Calculated properties

PBEsol gives Hf_Ti (next to 4 Co, 1 Ir and 9 Ti) in Ti4IrCo (P4/mmm, No. 123) (substituted fraction x = 1/16) a density of states within about 0.4 eV of the Fermi level of 0.782 states/eV per atom, a net spin moment of the cell of 0.000 μB and a largest spin moment on one atom of 0.000 μB. r2SCAN predicts that Ir3Co (C2/m, No. 12) has a density of states within about 0.4 eV of the Fermi level of 0.959 states/eV per atom, a spin polarisation near the Fermi level of -17.28 % and a largest spin moment on one atom of 1.867 μB. r2SCAN gives Zr_Y in Y2IrNi (Fm-3m, No. 225) (substituted fraction x = 1/16) a density of states within about 0.4 eV of the Fermi level of 0.544 states/eV per atom. HSE06 gives V_Ga^{0} in Pt2AgGa (P4/mmm, No. 123) (periodic cell with 32 atoms) a density of states within about 0.4 eV of the Fermi level of 0.225 states/eV per atom. HSE06 gives In_Ba^{0} in BaInP (P4/nmm, No. 129) (periodic cell with 24 atoms) (remark: doubtful: the average over energy may be far from the value at the Fermi level itself, and can even change the other way) a density of states within about 0.4 eV of the Fermi level of 0.218 states/eV per atom. r2SCAN+D3(BJ)-ATM gives rocksalt yttrium monoselenide (Fm-3m, No. 225) a density of states within about 0.4 eV of the Fermi level of 0.443 states/eV per atom. AM05+SOC gives Ti_Ag in L12 Pt3Ag (substituted fraction x = 1/8) a density of states within about 0.4 eV of the Fermi level of 0.922 states/eV per atom. HSE12 gives Mg5Au3 (P63/mcm) (remark: doubtful) a density of states within about 0.4 eV of the Fermi level of 0.275 states/eV per atom. r2SCAN gives YbPb (P4/mmm, No. 123) (remark: doubtful) a density of states within about 0.4 eV of the Fermi level of 3.713 states/eV per atom. PBEsol gives La_Y (15-fold site) in Y5Sb3 (P63/mcm, No. 193) (substituted fraction x = 1/20) a density of states within about 0.4 eV of the Fermi level of 0.795 states/eV per atom. HSE06 gives a neutral La vacancy in MgLaCu (P-62m) (27-atom cell) a density of states within about 0.4 eV of the Fermi level of 0.722 states/eV per atom. r2SCAN+D3(BJ) predicts that C_i^{0} in BaZnBiSb (C2/m, No. 12) (periodic cell with 32 atoms) has a density of states within about 0.4 eV of the Fermi level of 0.209 states/eV per atom. HISS gives Ni6CuAl5 (Immm, No. 71) a density of states within about 0.4 eV of the Fermi level of 0.317 states/eV per atom. r2SCAN predicts that TaFe2Sn (Fm-3m, No. 225) (remark: not the ground state) has a density of states within about 0.4 eV of the Fermi level of 0.902 states/eV per atom, a spin polarisation near the Fermi level of -61.03 % and a largest spin moment on one atom of 2.121 μB. PBEsol gives Zn_Ni in NiAu3 (C2/m, No. 12) (substituted fraction x = 1/8) a density of states within about 0.4 eV of the Fermi level of 0.658 states/eV per atom. HSE06 predicts that W3Si5C8 (Pm, No. 6) has a density of states within about 0.4 eV of the Fermi level of 0.253 states/eV per atom. r2SCAN gives ZnRu15Si16 (Fm-3m, No. 225) a density of states within about 0.4 eV of the Fermi level of 0.202 states/eV per atom. SOGGA11 gives ordered In0.5Ga1.5NSb (C2, No. 5) a density of states within about 0.4 eV of the Fermi level of 0.104 states/eV per atom. r2SCAN predicts that Ca2Ni4CuGe3 (P-4m2, No. 115) has a density of states within about 0.4 eV of the Fermi level of 0.617 states/eV per atom. LDA (VWN) gives α-MoB2 (P6/mmm) a density of states within about 0.4 eV of the Fermi level of 0.501 states/eV per atom. r2SCAN gives TiPo (P63/mmc) a density of states within about 0.4 eV of the Fermi level of 0.948 states/eV per atom. TM gives Os_Fe in iron disilicide (FeSi2) (P4/mmm, No. 123) (substituted fraction x = 1/8) a density of states within about 0.4 eV of the Fermi level of 0.386 states/eV per atom. r2SCAN predicts that UPtAu4 (F-43m) has a density of states within about 0.4 eV of the Fermi level of 0.734 states/eV per atom, a spin polarisation near the Fermi level of 39.85 % and a largest spin moment on one atom of 2.521 μB. r2SCAN+SOC gives Ge_Si (site 1 of 3) in La2Pt3AgSi4 (P-4m2, No. 115) (x_Ge = 25%) a density of states within about 0.4 eV of the Fermi level of 0.420 states/eV per atom. HSE12s predicts that Ca5Pb3 (P63/mcm) has a density of states within about 0.4 eV of the Fermi level of 0.523 states/eV per atom. PBEsol gives a neutral Ga vacancy (site 5 of 5) in Y2PdGa7 (P4mm) (30-atom cell) a density of states within about 0.4 eV of the Fermi level of 0.305 states/eV per atom. r2SCAN predicts that V_Sc^{0} (5-fold site) in Sc10As3Se3 (P31m, No. 157) (periodic cell with 48 atoms) has a density of states within about 0.4 eV of the Fermi level of 0.698 states/eV per atom. r2SCAN+SOC predicts that V_Au^{0} (next to 3 Ba and 6 Mg) in Ba3Mg4Au4 (Immm, No. 71) (periodic cell with 33 atoms) has a density of states within about 0.4 eV of the Fermi level of 0.548 states/eV per atom. r2SCAN+D3(BJ) predicts that Pb substituting for Ta in 1T-TaS2 (P-3m1) (5.56% Pb) (remark: doubtful: the cells may differ in a second way, such as a distortion that only some of them made, so their differences needn't come from the stated change) has a density of states within about 0.4 eV of the Fermi level of 0.367 states/eV per atom. PBEsol predicts that Sr4CuNi3Ge2Si2 (Fmm2, No. 42) has a density of states within about 0.4 eV of the Fermi level of 0.673 states/eV per atom. PBEsol predicts that Pd_Ag^{0} in PtPdAgAl (P4mm, No. 99) (periodic cell with 32 atoms) has a density of states within about 0.4 eV of the Fermi level of 0.287 states/eV per atom. PBEsol gives B_i^{0} in Ti2Ni9Sb (P4/mmm, No. 123) (periodic cell with 48 atoms) a density of states within about 0.4 eV of the Fermi level of 0.493 states/eV per atom.